Calculated properties

gaseous IrCl3Br, name: bromotrichloroiridium / G0W0@ωB97X-D3(BJ)//ωB97X-D3(BJ) (remark: not checked against measurements; a ground state's spin is unsure) / binding energy of occupied level 25, counted from the highest, with levels of like energy grouped 24.5 eV / binding energy of occupied level 26, counted from the highest, with levels of like energy grouped 25.2 eV / binding energy of occupied level 27, counted from the highest, with levels of like energy grouped 25.8 eV
wurtzite AlN in P63mc, Mo on Al's site, net spin 4 μB at charge -1 and 5 μB at charge -2 / DD-r²SCAN (remark: such barriers missed their lab check, and real ones can be far lower) / electron capture barrier E_b (classical, CCD, initial charge state q = -1) 0.00 eV / E_b (Marcus), electron capture, q = -1 0.00 eV
a single V adatom on Ni(111) / r²SCAN+rVV10 (remark: this method missed its lab check on metal adatoms; functionals disagree on its spin) / E_b of the adatom relative to the free atom (negative = bound) -3.801 eV
NH3* dissociation to NH2* and H* on the Rh(111) surface with 1.9 preadsorbed EtCp ligands per nm², 1.57 nm² surface supercell / RPBE//rev-vdW-DF2 (remark: not checked against measurements) / energy change of the surface reaction, each species adsorbed on its own 0.10 eV
cubic boron nitride, carbon-for-boron substitution, total magnetization (μB): 0 for q = +1, 1 for q = 0 / HISS + one-dimensional multiphonon theory with HSE06 coupling (remark: one charge is never the lowest (negative U); from an extrapolated curve; other routes probably dominate; such values missed their lab check badly, and real capture can be far faster) / electron capture cross-section σ_n at room temperature via direct multiphonon emission, defect charge q = +1 before capture 7.4e-17 cm²
otherwise H-covered Si(110), band of the umbrella of SiH3 bonded to Si (one mode per cell) at the reacting site after the step SiH3CH3(g) → SiH3* + CH3* (at two bonded surface atoms (bare Si and bare Si)), 1.3 nm² cell / DFT (PBEsol) (remark: not checked against measurements; the product may have lower forms) / surface-normal component of the infrared intensity per cell 73 km/mol
product complex of the gas-phase ligand exchange Co(acac)2 + SiH2Cl2 → Co(acac)Cl + SiH2ClOC(CH3)(CHC(CH3)(O)), quartet; acac: acetylacetonate / ωB97X-D3(BJ) / separation of the silicon and oxygen atoms between which the reaction forms a bond 1.72 Å / Si–O Mayer BO (bond made in the reaction) 1.57
C-type scandium oxide, pair made of an aluminum-for-scandium substitution and a fluorine-for-oxygen substitution, charge +1, on the Sc site with 6 O at 2.12 Å, atom: F with 3 Sc at 2.16 to 2.27 Å, 1 Al at 2.29 Å and 5 O at 2.60 to 2.75 Å, part of the defect / HSE06 ΔSCF on r²SCAN geometries (remark: such values missed their lab check, which had only other elements) / F 1s XPS chemical shift vs. F on the O site (q = +1) -0.36 eV
H2 dissociation (H2* → 2 H*) on Ru(0001) with 9.8 preadsorbed NH per nm², 1.02 nm² surface supercell / RPBE//rev-vdW-DF2 (remark: the layer rearranges into a higher form than its reference, and a lower one may exist; getting through the layer probably has a higher barrier) / energy barrier for the surface reaction from the adsorbed initial state 0.43 eV / reverse barrier height, E_b,rev, from products at infinite separation on the surface 0.37 eV / E_TS relative to the gas-phase reactant 0.45 eV
sphalerite-type cadmium telluride, strontium-for-cadmium substitution / hybrid DFT (HSE06) / only stable charge state q 0.00 e
non-crystalline In-Zn oxide of metal composition In:Zn = 5:1, H atom (neighbours In at 1.83 Å (which has 4 O); nearest O at 2.65 and 2.69 Å) at two interstitial H from a split H2 (charge 0; as one H on metal and a hydroxyl; the metals nearest to either H are In at 1.8 Å, Zn at 2.3 Å, Zn at 2.4 Å, In at 2.8 Å and In at 2.8 Å) / DFT (r2SCAN) (remark: such values missed their lab check, which had only other elements; a learned potential made the glass) / C_Q(²H) 0.044 MHz / quadrupole asymmetry parameter η 0.10
pristine RuAl(110), ordered monolayer of the thiol C11H24S (R-SH → RS* + ½ H2, R = undecyl), grafting density 3.99 molecules/nm², 1 per simulation cell / rev-vdW-DF2 (remark: this kind of calculation missed its lab check; r2SCAN+rVV10's magnetism here may be an artefact) / d_SAM (top uncoated-surface atom to top adsorbate atom, excl. H) 12.1 Å
elementary step acac* + CH3OH* -> Hacac* + CH3O* on the Ir(100) surface, Hacac: acetylacetone (enol), acac: acetylacetonate / RPBE//rev-vdW-DF2 (remark: not checked against measurements) / energy change of the surface reaction, each species adsorbed on its own -0.10 eV
non-crystalline In-Zn oxide of metal composition In:Zn = 2:1, O atom (bonded to 3 In; 2.68 Å from the defect) at an O vacancy holding one H (charge +1; as H on metal; the missing O was bonded to 4 In; nearest metals In at 1.9 Å, In at 2.4 Å, In at 2.4 Å, In at 2.8 Å and Zn at 3.5 Å) / LAK on r²SCAN geometries (remark: such values missed their lab check; a learned potential made the glass) / ¹⁷O NMR quadrupolar coupling parameter C_Q 3.89 MHz
acetylacetone (enol) adsorbed on bare rutile GeO2(110), coverage 0.93 per nm², reacted: split into C5H7O2 (on Ge) and H (on O), 1 O-H bond opened / RPBE-D3//r²SCAN+rVV10 (remark: depends on the slab's thickness; other products may be lower) / E_ads for reactive adsorption from the gas phase (negative if exothermic) -1.75 eV
wurtzite gallium nitride in P6_3mc, pair made of a boron-for-gallium substitution and a beryllium-for-gallium substitution, charge 0, spin 1/2, about Cs symmetry, nucleus: Ga with 4 N at 1.95 Å, 4.5 Å from the atom with the most spin, mean of 2 alike / PBEsol on HSE06 geometries / C_Q(⁶⁹Ga) 1.98 MHz / site spin magnetisation (Voronoi-cell integration) 0.001 electrons